We ran PBE on the (100) surface of TiAl2 (Cmmm) (7.9 Å film) and found that its density of states within about 0.2 eV of the Fermi level is 0.779 states/eV per atom.
When the (10-10) surface of RhCo2 (P-3m1) (11.3 Å film) is calculated with PBE, the density of states within about 0.2 eV of the Fermi level is 1.299 states/eV per atom, the spin polarisation near the Fermi level is -50.44 % and the largest spin moment on one atom is 1.932 μB.
We ran r2SCAN on HfTiN2 (P4/mmm) and found that its density of states within about 0.2 eV of the Fermi level is 0.376 states/eV per atom and its mean Fermi velocity is 7.910 10⁵ m/s.
When In2PSb(11-20) (R-3m) (6.0 Å film) is calculated with r2SCAN, the density of states within about 0.2 eV of the Fermi level is 0.663 states/eV per atom.
We ran r2SCAN on the (11-20) surface of InGaP2 (R-3m) (5.6 Å film) and found that its density of states within about 0.2 eV of the Fermi level is 0.664 states/eV per atom.
We ran optB88-vdW on FeB-type hafnium monosilicide and found that its density of states within about 0.2 eV of the Fermi level is 0.202 states/eV per atom.
When the (100) surface of TiVO4 (I-4m2) (7.5 Å film) is calculated with PBE, the density of states within about 0.2 eV of the Fermi level is 0.354 states/eV per atom, the spin polarisation near the Fermi level is 69.05 % and the largest spin moment on one atom is 0.999 μB.
We ran PBE+D3 on Cu2SeBr (R3m) and found that its density of states within about 0.2 eV of the Fermi level is 0.543 states/eV per atom and its mean Fermi velocity is 3.722 10⁵ m/s.
When the (11-20) surface plane of dinickel germanide (Ni2Ge) (P63/mmc) (7.9 Å film) is calculated with PBEsol, the density of states within about 0.2 eV of the Fermi level is 0.674 states/eV per atom.
We ran optB88-vdW on hexagonal Ni3Sn(0001) (8.5 Å film) (remark: doubtful) and found that its density of states within about 0.2 eV of the Fermi level is 0.962 states/eV per atom.
When the (010) surface of PtNiGe2 (P21/m) (5.4 Å film) is calculated with PBE, the density of states within about 0.2 eV of the Fermi level is 0.537 states/eV per atom.
When the (110) surface of CoTi (Pm-3m) (8.3 Å film) is calculated with PBE, the density of states within about 0.2 eV of the Fermi level is 0.749 states/eV per atom and the largest spin moment on one atom is 0.711 μB.
When VWCN(11-20) (R3m) (6.1 Å film) is calculated with PBE, the density of states within about 0.2 eV of the Fermi level is 0.497 states/eV per atom.
We ran revPBE on the (100) surface plane of tricopper silicide (Cu3Si) (I4/mmm) (7.2 Å film) and found that its density of states within about 0.2 eV of the Fermi level is 0.260 states/eV per atom.
When PbSiGe2 (R3m) is calculated with PBE, the density of states within about 0.2 eV of the Fermi level is 0.151 states/eV per atom and the mean Fermi velocity is 6.003 10⁵ m/s.
When 4H-Cu (P63/mmc) is calculated with PBE, the density of states within about 0.2 eV of the Fermi level is 0.312 states/eV per atom and the mean Fermi velocity is 10.22 10⁵ m/s.
We ran PBEsol on a thin (001)-oriented layer of molybdenum digermanide (MoGe2) (about 8 Å thick) and found that its density of states within about 0.2 eV of the Fermi level is 0.709 states/eV per atom.
We ran PBE on the (010) surface of VMoGe4 (P21/m) (6.9 Å film) and found that its density of states within about 0.2 eV of the Fermi level is 0.750 states/eV per atom.
When a sheet of MoReS4 (C2/m) (1 layer) is calculated with r2SCAN, the density of states within about 0.2 eV of the Fermi level is 0.479 states/eV per atom.
We ran PBE on a thin (100)-oriented layer of Nb2Mo3 (about 13 Å thick ({211} on the underlying cubic axes), with W for the outermost Mo) and found that its density of states within about 0.2 eV of the Fermi level is 0.814 states/eV per atom.
We ran PBE on Y2GaSn2As(010) (Amm2) (6.6 Å film) and found that its density of states within about 0.2 eV of the Fermi level is 0.709 states/eV per atom.
We ran PBE on the (10-10) surface of MoRuP (P-62m) (5.2 Å film) and found that its density of states within about 0.2 eV of the Fermi level is 1.259 states/eV per atom.
We ran LDA on TiMoSi2(010) (P21/m) (7.9 Å film) and found that its density of states within about 0.2 eV of the Fermi level is 0.817 states/eV per atom.
When NiAs-type titanium monosulfide(10-10) (11.0 Å film) is calculated with PBEsol, the density of states within about 0.2 eV of the Fermi level is 0.805 states/eV per atom.
When a (11-20) film of In2PAs (about 10 Å thick ({110} on the underlying cubic axes)) is calculated with RPBE, the density of states within about 0.2 eV of the Fermi level is 0.542 states/eV per atom.
We ran RPBE on WSnO4 (Cmmm) and found that its density of states within about 0.2 eV of the Fermi level is 0.416 states/eV per atom.
When ThPd(001) (Pnma) (14.5 Å film) is calculated with PBEsol, the density of states within about 0.2 eV of the Fermi level is 0.976 states/eV per atom.
When Ta2WMo2(010) (Fmmm) (6.8 Å film) is calculated with LDA, the density of states within about 0.2 eV of the Fermi level is 0.993 states/eV per atom.
We ran revPBE on Co3NiSi2(010) (P21/m) (5.5 Å film) and found that its density of states within about 0.2 eV of the Fermi level is 1.260 states/eV per atom.
When 1T-rhodium ditelluride(10-10) (P-3m1) (10.2 Å film) is calculated with PBEsol (remark: doubtful), the density of states within about 0.2 eV of the Fermi level is 0.474 states/eV per atom.
We ran RPBE on MgMnN2(110) (I-42d) (8.0 Å film) (remark: doubtful) and found that its density of states within about 0.2 eV of the Fermi level is 0.682 states/eV per atom.
We ran LDA on WMoGeSi3(010) (Amm2) (6.8 Å film) and found that its density of states within about 0.2 eV of the Fermi level is 0.749 states/eV per atom.